Calculated properties

Calculations on neutral V_Co (site 1 of 5) in Co7Ge (space group Pmm2) (32 atoms per supercell) with DFT-PBEsol yield a density of states within about 0.4 eV of the Fermi energy of 1.152 states/eV per atom, a spin polarization near E_F of -54.34 %, a total spin magnetic moment of the cell of 38.4 μB and a largest single-site spin moment (m_max) of 1.652 μB.
With vdW-DF-C09, we obtain for the (001) CoCu2Al8 surface (space group C2/m) (t_film = 9.9 Å) (remark: doubtful: it includes the strain energy of another functional's geometry) a surface energy of 1.40 J/m².